First-principles data

W2Ru6B (Fm-3m) by DFT (r2SCAN) => interband imaginary permittivity ε″ at 3 eV 30, interband imaginary permittivity ε″ at 5 eV 10
Ni6GaB2 (Immm) by DFT (r2SCAN) => interband imaginary permittivity ε″ at 0.5 eV 115, interband imaginary permittivity ε″ at 0.75 eV 72, interband imaginary permittivity ε″ at 1 eV 49, interband imaginary permittivity ε″ at 1.25 eV 33, interband imaginary permittivity ε″ at 1.5 eV 26, interband imaginary permittivity ε″ at 2 eV 22
trigonal In2Mg3Ni4 (P-3m1, #164) by DFT (r2SCAN) => interband imaginary permittivity ε″ at 3 eV 16, interband imaginary permittivity ε″ at 5 eV 7.3
tetragonal Cu2InSc3 (P4/mmm, #123) by DFT (r2SCAN) => interband imaginary permittivity ε″ at 0.5 eV 36, interband imaginary permittivity ε″ at 0.75 eV 15, interband imaginary permittivity ε″ at 1 eV 11, interband imaginary permittivity ε″ at 1.25 eV 15, interband imaginary permittivity ε″ at 1.5 eV 15, interband imaginary permittivity ε″ at 2 eV 13
orthorhombic HfNb (Imma, #74) by DFT (r2SCAN) => interband imaginary permittivity ε″ at 0.5 eV 84, interband imaginary permittivity ε″ at 0.75 eV 67, interband imaginary permittivity ε″ at 1 eV 57, interband imaginary permittivity ε″ at 1.25 eV 32, interband imaginary permittivity ε″ at 1.5 eV 22, interband imaginary permittivity ε″ at 2 eV 17
La12Ni6Ga (Im-3) by DFT (r2SCAN) => interband imaginary permittivity ε″ at 3 eV 12, interband imaginary permittivity ε″ at 5 eV 5.6
monoclinic Pt7Sb4Sm3 (C2/m, #12) by DFT (r2SCAN) => interband imaginary permittivity ε″ at 3 eV 17, interband imaginary permittivity ε″ at 5 eV 9.2
hexagonal AgGaSr (P63/mmc, #194) by DFT (r2SCAN) => interband imaginary permittivity ε″ at 0.5 eV 40, interband imaginary permittivity ε″ at 0.75 eV 22, interband imaginary permittivity ε″ at 1 eV 18, interband imaginary permittivity ε″ at 1.25 eV 19, interband imaginary permittivity ε″ at 1.5 eV 16, interband imaginary permittivity ε″ at 2 eV 6.9
Rb4CePa3S12 (Im-3m) by r2SCAN+rVV10 => interband imaginary permittivity ε″ at 3 eV 4.1, interband imaginary permittivity ε″ at 5 eV 4.2
Ca2TiPt7P3 (I-4m2) by DFT (r2SCAN) => interband imaginary permittivity ε″ at 0.5 eV 33, interband imaginary permittivity ε″ at 0.75 eV 37, interband imaginary permittivity ε″ at 1 eV 27, interband imaginary permittivity ε″ at 1.25 eV 28, interband imaginary permittivity ε″ at 1.5 eV 30, interband imaginary permittivity ε″ at 2 eV 22
Pd8InBi2 (Immm) by DFT (r2SCAN) => interband imaginary permittivity ε″ at 0.5 eV 99, interband imaginary permittivity ε″ at 0.75 eV 49, interband imaginary permittivity ε″ at 1 eV 36, interband imaginary permittivity ε″ at 1.25 eV 33, interband imaginary permittivity ε″ at 1.5 eV 26, interband imaginary permittivity ε″ at 2 eV 18
rhombohedral Mo3N2 (R-3c, #167) by DFT (r2SCAN) => interband imaginary permittivity ε″ at 0.5 eV 77, interband imaginary permittivity ε″ at 0.75 eV 69, interband imaginary permittivity ε″ at 1 eV 52, interband imaginary permittivity ε″ at 1.25 eV 36, interband imaginary permittivity ε″ at 1.5 eV 30, interband imaginary permittivity ε″ at 2 eV 26
CaPd4SnP2 (P4/mmm) by DFT (r2SCAN) => interband imaginary permittivity ε″ at 3 eV 9.4, interband imaginary permittivity ε″ at 5 eV 5.6
orthorhombic Ga2PdZr (Pnma, #62) by DFT (r2SCAN) => interband imaginary permittivity ε″ at 0.5 eV 49, interband imaginary permittivity ε″ at 0.75 eV 35, interband imaginary permittivity ε″ at 1 eV 32, interband imaginary permittivity ε″ at 1.25 eV 33, interband imaginary permittivity ε″ at 1.5 eV 27, interband imaginary permittivity ε″ at 2 eV 30
rhombohedral Ca2CuZn (R3m, #160) by r2SCAN+rVV10 => interband imaginary permittivity ε″ at 3 eV 2.3, interband imaginary permittivity ε″ at 5 eV 2.6
AgAl6 (R-3) by DFT (r2SCAN) => interband imaginary permittivity ε″ at 0.5 eV 207, interband imaginary permittivity ε″ at 0.75 eV 138, interband imaginary permittivity ε″ at 1 eV 65, interband imaginary permittivity ε″ at 1.25 eV 40, interband imaginary permittivity ε″ at 1.5 eV 31, interband imaginary permittivity ε″ at 2 eV 31